DFT results

PBE predicts that willemite-II silicon nitride (No. 220) (+2.4% uniaxial strain along [001], other dimensions held) has an avg. NN distance r_NN of 1.767 Å, a minimum first-shell coordination distance d_min of Si of 1.766 Å and a longest Si bond length in the first coordination shell of 1.771 Å. PBEsol predicts that CdHgS2 (P-4m2) (+2% uniaxial strain along [110], other dimensions held) has an avg. NN distance r_NN of 2.550 Å, a minimum first-shell coordination distance d_min of Cd of 2.544 Å and a longest Cd bond length in the first coordination shell of 2.544 Å. LDA gives a sheet of GeBiSbS4 (+1.6% biaxial strain in its plane) an avg. NN distance r_NN of 2.654 Å, an out-of-plane distance between the outermost atoms of 9.648 Å, a minimum first-shell coordination distance d_min of S of 2.495 Å and a longest S bond length in the first coordination shell of 2.982 Å. PBE predicts that AlGa5N6 (No. 156) (-3.6% biaxial strain in the (10-10) plane, other dimensions held) has an avg. NN distance r_NN of 1.903 Å, a minimum first-shell coordination distance d_min of N of 1.857 Å and a longest N bond length in the first coordination shell of 1.927 Å. PBEsol predicts that Tl2PBr (No. 123) (on the lattice of Sc2PBr) has an avg. NN distance r_NN of 2.861 Å and an average distance from the Tl site to its 8 nearest neighbors of 2.861 Å. PBE predicts that SnMgS2 (No. 123) (on the lattice of MgSnSe2) has an avg. NN distance r_NN of 2.913 Å and an average distance from the S site to its 6 nearest neighbors of 2.914 Å. PBEsol gives CdMnTe2 (Pmmm) (+1.2% shear strain between [010] and [100]) an avg. NN distance r_NN of 2.897 Å, a minimum first-shell coordination distance d_min of Te of 2.897 Å and a longest Te bond length in the first coordination shell of 2.936 Å. PBEsol gives AlGaB3N5 (No. 160) (+1.5% biaxial strain in the (11-20) plane, other dimensions held) an avg. NN distance r_NN of 1.639 Å, a minimum first-shell coordination distance d_min of Ga of 1.844 Å and a longest Ga bond length in the first coordination shell of 1.922 Å. PBE gives ZnMg2O3 (No. 12) (-3% biaxial strain in the (010) plane, other dimensions held) an avg. NN distance r_NN of 2.066 Å, a minimum first-shell coordination distance d_min of Zn of 2.104 Å and a longest Zn bond length in the first coordination shell of 2.141 Å. PBEsol gives In5Cu3 (No. 6) (-1.5% biaxial strain in the (001) plane, other dimensions held) an avg. NN distance r_NN of 2.603 Å, a minimum first-shell coordination distance d_min of Cu of 2.497 Å and a longest Cu bond length in the first coordination shell of 3.279 Å. r²SCAN gives ordered Ba0.5Ca0.5ZrO3 (No. 121) (on the lattice of BaSrZr2O6) an avg. NN distance r_NN of 2.221 Å and an average distance from the Ca site to its 8 nearest neighbors of 2.719 Å. PBEsol gives a sheet of TaMoO4 (-1.5% biaxial strain in its plane) an avg. NN distance r_NN of 2.023 Å, an out-of-plane distance between the outermost atoms of 2.407 Å, a minimum first-shell coordination distance d_min of O of 2.021 Å and a longest O bond length in the first coordination shell of 2.052 Å. PBEsol gives a sheet of NbMoSe4 an avg. NN distance r_NN of 2.538 Å, an out-of-plane distance between the outermost atoms of 3.358 Å, a unit-cell parameter a of 3.352 Å, a unit-cell edge length b of 5.804 Å and an average distance from the Nb site to its 6 nearest neighbors of 2.567 Å. PBEsol gives Sn2Ag3Au3 (No. 6) (+1.5% shear strain between [001] and [010]) an avg. NN distance r_NN of 2.863 Å, a minimum first-shell coordination distance d_min of Sn of 2.928 Å and a longest Sn bond length in the first coordination shell of 3.067 Å. PBE gives an ultrathin sheet of Nb2VTaS8 (-1.2% biaxial strain in its plane) an avg. NN distance r_NN of 2.426 Å, an out-of-plane distance between the outermost atoms of 3.130 Å, a minimum first-shell coordination distance d_min of S of 2.396 Å and a longest S bond length in the first coordination shell of 2.478 Å. PBEsol predicts that ordered AlP0.5As0.5 (No. 156) (-3% uniaxial strain along [0001], other dimensions held) has an avg. NN distance r_NN of 2.367 Å, a minimum first-shell coordination distance d_min of Al of 2.340 Å and a longest Al bond length in the first coordination shell of 2.422 Å. PBEsol predicts that MoTiN (No. 156) (on the lattice of TiMoC) has an avg. NN distance r_NN of 2.079 Å and an average distance from the N site to its 6 nearest neighbors of 2.088 Å. PBE predicts that an ultrathin sheet of germanium monosulfide (on the lattice of GeSe) has an avg. NN distance r_NN of 2.392 Å, an out-of-plane distance between the outermost atoms of 2.463 Å and an average distance from the S site to its 3 nearest neighbors of 2.506 Å. PBEsol gives Bi3AlSc2 (No. 187) (on the lattice of Sc2AlSb3) an avg. NN distance r_NN of 2.881 Å and an average distance from the Bi site to its 6 nearest neighbors of 2.899 Å. PBE+D3(BJ) predicts that ordered GeS0.5Se1.5 (No. 164) (on the lattice of Hf2SSe3) has an avg. NN distance r_NN of 2.573 Å and an average distance from the Ge site to its 6 nearest neighbors of 2.579 Å. r²SCAN gives γ-CuTi (+1.5% uniaxial strain along [110], other dimensions held) an avg. NN distance r_NN of 2.583 Å, a minimum first-shell coordination distance d_min of Ti of 2.625 Å and a longest Ti bond length in the first coordination shell of 3.151 Å. PBEsol gives zinc-blende ZnS (No. 216) (+1.5% uniaxial strain along [111], other dimensions held) an avg. NN distance r_NN of 2.330 Å, a minimum first-shell coordination distance d_min of Zn of 2.330 Å and a longest Zn bond length in the first coordination shell of 2.339 Å. PBE+D3(BJ) predicts that Au2Zn2O5 (No. 164) (on the lattice of Cd2Au2O5) has an avg. NN distance r_NN of 2.193 Å and an average distance from the Zn site to its 6 nearest neighbors of 2.265 Å. rVV10 predicts that ReNa2Cl6 (R-3) (on the lattice of ReAg2Cl6) has an avg. NN distance r_NN of 2.462 Å and an average distance from the Na site to its 3 nearest neighbors of 2.722 Å. PBEsol gives ordered Al0.2Ga0.8 (No. 125) (remark: doubtful) an avg. NN distance r_NN of 2.634 Å. PBE predicts that wurtzite gallium phosphide (+3% biaxial strain in the (0001) plane, other dimensions held) has an avg. NN distance r_NN of 2.414 Å, a minimum first-shell coordination distance d_min of Ga of 2.414 Å and a longest Ga bond length in the first coordination shell of 2.437 Å. PBE gives PbTaS2 (No. 194) (-2.4% biaxial strain in the (0001) plane, other dimensions held) an avg. NN distance r_NN of 2.582 Å, a minimum first-shell coordination distance d_min of S of 2.467 Å and a longest S bond length in the first coordination shell of 2.467 Å. PBE gives Sn2Si2Ge3C (No. 8) (+3% biaxial strain in the (100) plane, other dimensions held) an avg. NN distance r_NN of 2.329 Å, a minimum first-shell coordination distance d_min of C of 2.089 Å and a longest C bond length in the first coordination shell of 2.330 Å. PBEsol predicts that an ultrathin sheet of HfSSe (+3.2% uniaxial strain along a shortest lattice vector, other dimensions held) has an avg. NN distance r_NN of 2.566 Å, an out-of-plane distance between the outermost atoms of 2.957 Å, a minimum first-shell coordination distance d_min of Hf of 2.523 Å and a longest Hf bond length in the first coordination shell of 2.679 Å. PBE gives ordered Ta1.5Nb0.5O5 (No. 6) (+1.5% uniaxial strain along [001], other dimensions held) an avg. NN distance r_NN of 1.945 Å, a minimum first-shell coordination distance d_min of O of 1.873 Å and a longest O bond length in the first coordination shell of 2.248 Å. PBE gives ordered Hf0.75Zr0.25SiS (No. 107) (+1.6% biaxial strain in the (100) plane, other dimensions held) an avg. NN distance r_NN of 2.607 Å, a minimum first-shell coordination distance d_min of S of 2.659 Å and a longest S bond length in the first coordination shell of 3.251 Å. PBE predicts that ordered ZnZr0.5Ti0.5O3 (No. 12) (+2% biaxial strain in the (001) plane, other dimensions held) has an avg. NN distance r_NN of 1.980 Å, a minimum first-shell coordination distance d_min of O of 1.926 Å and a longest O bond length in the first coordination shell of 2.205 Å.